Calculated properties

formula & space group & system & functional & result & experiment \\
\hline
Be2PdS3 & No. 131 & - & HSE06 & theoretical VBM–CBM gap 2.5 eV & - \\
B3LiO5 & No. 122 & - & r²SCAN+rVV10 & ε(0) 4 & B3LiO5 (Pna21): static permittivity = 7 (single crystal, along y, 298 K, at 1 kHz, approximate, loss 0.05) \\
NaCaP & P4/nmm & - & r²SCAN+rVV10 & ω_max(Γ) without LO-TO splitting 258 cm⁻¹; Raman shift of the most intense peak 237 cm⁻¹; absolute Raman efficiency of the dominant line at wavenumbers greater than 50 cm⁻¹ 279.3 10⁻⁹ per cm and steradian; total Raman dS/dΩ (non-LO modes with ω > 50 cm⁻¹) 1106.3 10⁻⁹ per cm and steradian; Raman peak area ratio A_strongest/A_total for non-LO modes above 50 cm⁻¹ 25 % & - \\
B6K & No. 221 & - & PBEsol, fully quasi-harmonic & average linear CTE at room temperature from full quasi-harmonic PBEsol calculations 4.9 ×10⁻⁶ K⁻¹ & - \\
BeF3Na & No. 15 & - & r²SCAN+rVV10 & theoretical minimum vertical gap between the valence and conduction bands 7.71 eV & - \\
NaNbSe2 & No. 194 & carriers: electrons & PBEsol, with the gap widened to HSE06's & ion-clamped dielectric constant (Eg increased to the HSE06 value) 10.8; static relative permittivity εr with the bandgap opened to match HSE06 12.6 & - \\
PbFCl-type BaFI & - & - & rev-vdW-DF2 & formation energy from the elements -3.0 eV/atom & - \\
AlInZnZr & No. 123 & - & r2SCAN & r2SCAN electron-phonon resistivity at room temperature in the lowest-resistivity direction 8.02 uOhm cm & - \\